{"formula": "rupture of the Si–O bond of the HSQ model compound SiH(OSiH3)2–OSiH3 by the HF2⁻ anion in aqueous media", "case": "3 additional explicit H₂O, etchant at 1 mol L⁻¹, associative reaction path", "xc": "PBE0-D3(BJ)/SMD//B3LYP-D4", "remark": "this method missed its lab check", "Gibbs energy of activation at 25 °C taken as the largest increase from the reactants or any preceding minimum [kJ mol⁻¹]": 56.8, "decadic logarithm of the Eyring–Polanyi rate per bond in s⁻¹ at 25 °C with etchant at 1 mol dm⁻³": 2.8}
{"formula": "aqueous cleavage of the Si-N bond of Si(OSi(OH)3)(OH)2-NHSiH3 (a cluster model of nitride with silica on it) by two HF", "case": "3 extra explicit H2O, [preassociated etchant] = 1 M, associative mechanism", "xc": "PBE0-D3(BJ)/SMD//B3LYP-D4", "remark": "this method missed its lab check; ωB97M-V's Si-N barriers are far below those from measured etch rates", "Gibbs energy of activation at 25 °C taken as the largest increase from the reactants or any preceding minimum [kJ mol⁻¹]": 32.7, "common logarithm of the transition-state theory (TST) rate per bond per second with 1 molar pre-associated etchant at 25 °C": 7.1}
{"formula": "aqueous cleavage of the Si-O bond of Si(OH)2-O in the ring Si(OH)2O(SiH2O)3 (a cluster model of SiO2) by HF with HCl", "case": "with 3 extra waters treated explicitly, 1 mol L⁻¹ preassembled etchant, via an associative path other than the lowest path identified", "xc": "PBE0-D3(BJ)/SMD//B3LYP-D4", "remark": "this method missed its lab check", "Gibbs energy of activation at 25 °C taken as the largest increase from the reactants or any preceding minimum [kJ mol⁻¹]": 62.6}
{"formula": "Y-O bond breaking by HF(aq) in Y2O3 modeled as an YF2(H2O)-OY(OH)2(H2O) cluster", "case": "3 additional explicit H₂O, etchant at 1 mol L⁻¹, path starting with binding of the new group at the metal center", "xc": "ωB97M-V/SMD//B3LYP-D4", "remark": "this method missed its lab check; the metal has fewer neighbors than in many solids, so may react far more easily than its film; the metal may hold too few waters; ωB97M-V's barriers on metals are below measured ones; forms with a further bridge, which can be much lower, were left out", "Gibbs energy of activation at 25 °C taken as the largest increase from the reactants or any preceding minimum [kJ mol⁻¹]": 36.1, "decadic logarithm of the Eyring–Polanyi rate per bond in s⁻¹ at 25 °C with etchant at 1 mol dm⁻³": 6.5}
{"formula": "cleavage of the Si–O bond by aqueous H2F3⁻ in the Si(OSiH3)2(OH)-OH cluster model of SiO2", "case": "with 3 extra explicit water molecules and 1 M etchant, via an associative route other than the lowest route identified", "xc": "ωB97M-V/C-PCM//B3LYP-D4", "remark": "this method missed its lab check", "Gibbs energy of activation at 25 °C taken as the largest increase from the reactants or any preceding minimum [kJ mol⁻¹]": 53.1}
{"formula": "Sn-O bond breaking by H3PO4(aq) in SnO2 modeled as a SnF3-OSn(OH)3 cluster", "case": "3 additional explicit H₂O, etchant at 1 mol L⁻¹, path starting with binding of the new group at the metal center", "xc": "r2SCAN-D4/SMD//B3LYP-D4", "remark": "this method missed its lab check; rough, as its top isn't a saddle; the metal has fewer neighbors than in many solids, so may react far more easily than its film; the metal may hold too few waters; ωB97M-V's barriers on metals are below measured ones; forms with a further bridge, which can be much lower, were left out", "Gibbs energy of activation at 25 °C taken as the largest increase from the reactants or any preceding minimum [kJ mol⁻¹]": 69.3, "decadic logarithm of the Eyring–Polanyi rate per bond in s⁻¹ at 25 °C with etchant at 1 mol dm⁻³": 0.6}
{"formula": "aqueous oxidation of the Si-H bond of Si-H at a corner of a ten-atom cage cut from silicon and capped with H, as on a (111) face (a cluster model of silicon) by peracetic acid", "case": "alternative path (not the lowest found) via multi-step oxidation, 3 extra explicit waters, 1 M etchant", "xc": "r2SCAN-D4/SMD//B3LYP-D4", "remark": "this method missed its lab check", "Gibbs energy of activation at 25 °C taken as the largest increase from the reactants or any preceding minimum [kJ mol⁻¹]": 112.3}
{"formula": "Si–Si oxidation by ClO⁻(aq) in silicon modeled as the Si(SiH3)(OH)2-SiH3 cluster", "case": "alternative path (not the lowest found) via multi-step oxidation, 3 extra explicit waters, 1 M etchant", "xc": "r2SCAN-D4/SMD//B3LYP-D4", "remark": "this method missed its lab check; only the oxidant's O transfer was searched, and its Cl transfer may be much faster", "Gibbs energy of activation at 25 °C taken as the largest increase from the reactants or any preceding minimum [kJ mol⁻¹]": 30.9}
{"formula": "cleavage of the Zr–O bond by aqueous HF2⁻ in the Zr(OH)3-OZr(OH)3 cluster model of ZrO2", "case": "1 further explicit water, etchant at 1 M, pathway in which the metal is attacked first by the new group", "xc": "ωB97M-V/SMD//B3LYP-D4", "remark": "this method missed its lab check; the metal has fewer neighbors than in many solids, so may react far more easily than its film; the metal may hold too few waters; with so few waters the barrier may be far off; ωB97M-V's barriers on metals are below measured ones; forms with a further bridge, which can be much lower, were left out", "Gibbs energy of activation at 25 °C taken as the largest increase from the reactants or any preceding minimum [kJ mol⁻¹]": 59.7, "decadic logarithm of the Eyring–Polanyi rate per bond in s⁻¹ at 25 °C with etchant at 1 mol dm⁻³": 2.3}
{"formula": "the aqueous cleavage of the Si-O bond of Si(OH)2-O in the ring Si(OH)2O(SiH2O)4 (a cluster model of SiO2) by H2PO4⁻", "case": "3 further explicit waters, etchant at 1 mol/L, associative path", "xc": "r2SCAN-D4/SMD//B3LYP-D4", "remark": "this method missed its lab check", "Gibbs energy of activation at 25 °C taken as the largest increase from the reactants or any preceding minimum [kJ mol⁻¹]": 42.9, "decadic logarithm of the Eyring–Polanyi rate per bond in s⁻¹ at 25 °C with etchant at 1 mol dm⁻³": 5.3}
{"formula": "aqueous cleavage of the Si-Si bond of SiH(OH)-SiH2 in the ring SiH(OH)(SiH2)5 (a cluster model of amorphous silicon) by water", "case": "direct pathway with no adduct intermediate, in pure water, 3 extra water molecules treated explicitly", "xc": "PBE0-D3(BJ)/SMD//B3LYP-D4", "remark": "this method missed its lab check", "Gibbs energy of activation at 25 °C taken as the largest increase from the reactants or any preceding minimum [kJ mol⁻¹]": 90.3, "log10 of the per-bond transition state theory rate in s⁻¹ at 25 °C in pure H2O": -3.0}
{"formula": "Si(OH)2F–OSiH3 + H2O (aqueous Si–O cleavage, SiO2 cluster model)", "case": "associative route in pure H₂O, 4 explicit waters in addition to the reactants", "xc": "r2SCAN-D4/SMD//B3LYP-D4", "remark": "this method missed its lab check", "Gibbs energy of activation at 25 °C taken as the largest increase from the reactants or any preceding minimum [kJ mol⁻¹]": 49.1, "log10 of the per-bond transition state theory rate in s⁻¹ at 25 °C in pure H2O": 4.2}
{"formula": "the aqueous cleavage of the Si-N bond of Si(NH2)(OH)2-N(SiH3)2 (a cluster model of silicon nitride) by H2PO4⁻", "case": "3 further explicit waters, etchant at 1 mol/L, associative path", "xc": "ωB97M-V/C-PCM//B3LYP-D4", "remark": "this method missed its lab check; probably overstates the barrier, as another protonated group would leave first; ωB97M-V's Si-N barriers are far below those from measured etch rates", "Gibbs energy of activation at 25 °C taken as the largest increase from the reactants or any preceding minimum [kJ mol⁻¹]": 42.7, "decadic logarithm of the Eyring–Polanyi rate per bond in s⁻¹ at 25 °C with etchant at 1 mol dm⁻³": 5.3}
{"formula": "wet-etch step in which HF and H3O⁺ in water jointly break the Ge-Si bond of the SiGe cluster model GeH2(OH)-SiH3", "case": "3 additional explicit water molecules, 1 M preassociated etchant, direct pathway without adduct formation", "xc": "ωB97M-V/C-PCM//B3LYP-D4", "remark": "this method missed its lab check; ωB97M-V's barriers for Ge and SiGe are far above those from measured etch rates", "Gibbs energy of activation at 25 °C taken as the largest increase from the reactants or any preceding minimum [kJ mol⁻¹]": 190.7, "common logarithm of the transition-state theory (TST) rate per bond per second with 1 molar pre-associated etchant at 25 °C": -20.6}
{"formula": "cleavage of Hf-O in Hf(OH)3-OZr(OH)3 (cluster model for doped/mixed HfO2) by HF, in water", "case": "3 additional explicit waters, etchant concentration 1 mol L⁻¹, via initial coordination of the entering ligand to the metal, not the lowest route located", "xc": "ωB97M-V/C-PCM//B3LYP-D4", "remark": "this method missed its lab check; the metal has fewer neighbors than in many solids, so may react far more easily than its film; the metal may hold too few waters; ωB97M-V's barriers on metals are below measured ones; forms with a further bridge, which can be much lower, were left out", "Gibbs energy of activation at 25 °C taken as the largest increase from the reactants or any preceding minimum [kJ mol⁻¹]": 61.3}
{"formula": "H2PO4⁻-induced splitting of the Si–N bond of the water-solvated silicon nitride cluster Si(NH2)2(OH)-NH2", "case": "3 additional explicit H₂O, etchant at 1 mol L⁻¹, associative reaction path", "xc": "r2SCAN-D4/SMD//B3LYP-D4", "remark": "this method missed its lab check; ωB97M-V's Si-N barriers are far below those from measured etch rates", "Gibbs energy of activation at 25 °C taken as the largest increase from the reactants or any preceding minimum [kJ mol⁻¹]": 21.5, "decadic logarithm of the Eyring–Polanyi rate per bond in s⁻¹ at 25 °C with etchant at 1 mol dm⁻³": 9.0}
{"formula": "the aqueous cleavage of the Ge-Si bond of GeH(SiH3)2-SiH3 (a cluster model of SiGe) by NH2O⁻", "case": "3 further explicit waters, etchant at 1 mol/L, an alternative to the lowest path found, direct path with no adduct", "xc": "ωB97M-V/C-PCM//B3LYP-D4", "remark": "this method missed its lab check; ωB97M-V's barriers for Ge and SiGe are far above those from measured etch rates", "Gibbs energy of activation at 25 °C taken as the largest increase from the reactants or any preceding minimum [kJ mol⁻¹]": 139.4}
{"formula": "oxidation of Si(OH)3-H at the Si-H bond by aqueous H2O2 in the presence of HF", "case": "3 extra waters included explicitly, relative to the preassociated etchant at 1 M, multistep oxidation path", "xc": "r2SCAN-D4/SMD//B3LYP-D4", "remark": "this method missed its lab check", "Gibbs energy of activation at 25 °C taken as the largest increase from the reactants or any preceding minimum [kJ mol⁻¹]": 63.6, "common logarithm of the transition-state theory (TST) rate per bond per second with 1 molar pre-associated etchant at 25 °C": 1.7}
{"formula": "acidic Ti–N hydrolysis of TiF3-NHTi(OH)3 (oxidized Ti nitride surface cluster) with H3O⁺(aq)", "case": "with 3 extra water molecules treated explicitly, 1 mol L⁻¹ etchant, via hydrolysis", "xc": "ωB97M-V/C-PCM//B3LYP-D4", "remark": "this method missed its lab check; the metal has fewer neighbors than in many solids, so may react far more easily than its film; the metal may hold too few waters; ωB97M-V's barriers on metals are below measured ones; forms with a further bridge, which can be much lower, were left out", "Gibbs energy of activation at 25 °C taken as the largest increase from the reactants or any preceding minimum [kJ mol⁻¹]": 41.2, "decadic logarithm of the Eyring–Polanyi rate per bond in s⁻¹ at 25 °C with etchant at 1 mol dm⁻³": 5.6}
{"formula": "the aqueous cleavage of the Si-B bond of Si(OH)3-BH3⁻ (a cluster model of boron-doped silicon) by F⁻", "case": "3 further explicit waters, etchant at 1 mol/L, dissociative path", "xc": "PBE0-D3(BJ)/SMD//B3LYP-D4", "remark": "this method missed its lab check; continuum solvation is poor at so high a charge", "Gibbs energy of activation at 25 °C taken as the largest increase from the reactants or any preceding minimum [kJ mol⁻¹]": 142.3, "decadic logarithm of the Eyring–Polanyi rate per bond in s⁻¹ at 25 °C with etchant at 1 mol dm⁻³": -12.1}
{"formula": "HF2⁻-induced splitting of the Si–N bond of the water-solvated silicon nitride cluster Si(NH2)2(OH)-NHSiH3", "case": "no added explicit waters, c(etchant) = 1 mol dm⁻³, via an associative pathway", "xc": "DLPNO-CCSD(T)/CBS//B3LYP-D4 plus ωB97M-V/SMD solvation", "remark": "this method missed its lab check; probably overstates the barrier, as another protonated group would leave first; with so few waters the barrier may be far off; ωB97M-V's Si-N barriers are far below those from measured etch rates", "Gibbs energy of activation at 25 °C taken as the largest increase from the reactants or any preceding minimum [kJ mol⁻¹]": 69.1, "decadic logarithm of the Eyring–Polanyi rate per bond in s⁻¹ at 25 °C with etchant at 1 mol dm⁻³": 0.7}
{"formula": "the aqueous cleavage of the Si-O bond of SiF3-OSiH3 (a cluster model of SiO2) by HF2⁻", "case": "3 further explicit waters, etchant at 1 mol/L, a second alternative to the lowest path found, associative path", "xc": "ωB97M-V/C-PCM//B3LYP-D4", "remark": "this method missed its lab check; rough, as a constrained structure stands in for a saddle", "Gibbs energy of activation at 25 °C taken as the largest increase from the reactants or any preceding minimum [kJ mol⁻¹]": 35.1}
{"formula": "F⁻-mediated splitting of MoO2(OH)-OMoO2OH (MoO3 model cluster) at its Mo–O bond under aqueous conditions", "case": "2 additional explicit H₂O, etchant at 1 mol L⁻¹, path starting with binding of the new group at the metal center", "xc": "ωB97M-V/SMD//B3LYP-D4", "remark": "this method missed its lab check; the metal has fewer neighbors than in many solids, so may react far more easily than its film; the metal may hold too few waters; ωB97M-V's barriers on metals are below measured ones; forms with a further bridge, which can be much lower, were left out", "Gibbs energy of activation at 25 °C taken as the largest increase from the reactants or any preceding minimum [kJ mol⁻¹]": 46.0, "decadic logarithm of the Eyring–Polanyi rate per bond in s⁻¹ at 25 °C with etchant at 1 mol dm⁻³": 4.7}
{"formula": "the aqueous cleavage of the Si-N bond of Si(OH)3-NHSiH3 (a cluster model of silicon nitride) by OH⁻", "case": "1 further explicit water, etchant at 1 mol/L, associative path", "xc": "LC-ωPBE-D3(BJ)/SMD//B3LYP-D4", "remark": "this method missed its lab check; with so few waters the barrier may be far off; ωB97M-V's Si-N barriers are far below those from measured etch rates", "Gibbs energy of activation at 25 °C taken as the largest increase from the reactants or any preceding minimum [kJ mol⁻¹]": 52.3, "decadic logarithm of the Eyring–Polanyi rate per bond in s⁻¹ at 25 °C with etchant at 1 mol dm⁻³": 3.6}